According to HSE06, Ga4Se4TeS [Pmm2] has a calculated E_gap of 2.65 eV.
According to PET-OMAD-S (machine-learned potential), a gold-on-silver substitution (site 1 of 2) in BeAg2SiTe4 [I-4] (1 out of 16) has a substitutional energy of 0.25 eV.
According to PBEsol, a (11-20) film of Zr3C (about 8 Å thick) has a lattice parameter a of 5.611 Å, a unit-cell parameter b of 8.206 Å, an average nearest-neighbor distance of 2.374 Å and a height difference Δz between the highest and lowest atoms of 6.373 Å.
At the r2SCAN level, La2Pd4ZnAl3 [C222] shows a lattice parameter a of 6.048 Å, a unit-cell parameter b of 6.503 Å and a unit cell dimension c of 10.01 Å.
According to HSE06, Mn substituting for Bi in Au6GeBi2 [P-3] (1 in 6) has a substitutional energy of -0.55 eV.
According to rVV10, ScBi4SbTe9 [Cm] has an E_form of -0.36 eV atom⁻¹.
According to r²SCAN+D4, a freestanding sheet of SrI2 (strontium iodide) [R-3m] (thickness of 2 layers) has an electron band mass of 0.59 m_e.
At the r2SCAN level, a neutral Ta vacancy in VTaO4 [I41md] (36-atom cell) shows a mean outward displacement of first-shell atoms from the defect site of 0.185 Å and a maximum host-atom displacement of 0.331 Å.
According to optB88-vdW, Cu substituting for Zn (site 1 of 2) in Zn2GeO4 [R-3] (1 in 12) has a M_tot per cell of 1 μB and a maximum site-projected spin moment of 0.591 μB.
At the HSE06 level, a film, in (110) orientation, of Hf2Au3 (ca. 7 Å thick, outermost gold exchanged for copper) shows a calculated E_gap of 0.00 eV.
According to PBEsol+U, a zinc-on-cadmium substitution in Cs2CdNiF6 [Fm-3m] (1 out of 4) (remark: not the ground state) has a M_tot per cell of 8 μB and a maximum site-projected spin moment of 1.787 μB.
At the PET-OMat-S (machine-learned potential) level, Ta4V3C7 [R-3m] shows a K_0 of 294 GPa.
According to MACE-MPA-0 (machine-learned potential), Hf2Zr6ON [Fm-3m] has a S-wave velocity of the polycrystalline material of 2.505 km s⁻¹ and a Debye temperature from elastic constants of 313.1 K.
At the HSE06 level, Tl2Cu2SnSe4(110) [Fmm2] (12.0-Å-thick slab) shows a calculated smallest direct gap of 1.436 eV.
At the r²SCAN+SOC level, a gallium-on-silicon substitution in FeAl6Si2 [P-62m] (1 out of 6) shows a substitutional energy of 0.01 eV.
According to r2SCAN, a neutral Co vacancy in orthorhombic La2CoO4 [Cmce] (28-atom cell, from the pure elements) (remark: doubtful) has a formation enthalpy of 0.04 eV.
According to SevenNet-0 (machine-learned potential), a rhenium-on-zinc substitution (site 2 of 4) in 8H-zinc sulphide [P6_3mc] (1 out of 24) has a substitutional energy of 3.50 eV.
According to mBEEF, Zr3TaWC5 [R3m] has a density of electronic states g(E) within roughly 0.4 eV on either side of the Fermi level of 0.258 states/eV per atom.
According to HISS, Cu2SnCl6 [R3] has an electron band mass of 0.65 m_e.
At the PBEsol level, Ba3Hf3AsP5 [Cm] shows a longitudinal sound velocity v_l (polycrystalline) of 4.459 km s⁻¹, a S-wave velocity of the polycrystalline material of 2.553 km s⁻¹ and a Debye temperature from elastic constants of 293.4 K.
At the HSE06 level, CsCl-type CaCd shows an atomic volume of 28.8 Å3/atom.
According to optB88-vdW, the (001) surface of beta-OsP4 [P-1] (18.7 Å film) has a conduction band minimum below the vacuum level of 4.81 eV.
At the PBE0 level, CuAgSnS2Se [P21] (remark: doubtful: it includes the strain energy of another functional's geometry) shows a formation energy referenced to the Cmc21 phases of Ag2SnS2Se and Cu2SnS2Se of 1.587 meV per atom.
At the TM level, a sheet of TiMn2S6 [C2/m] (1 layer) shows a valence band maximum below the vacuum level of 5.74 eV.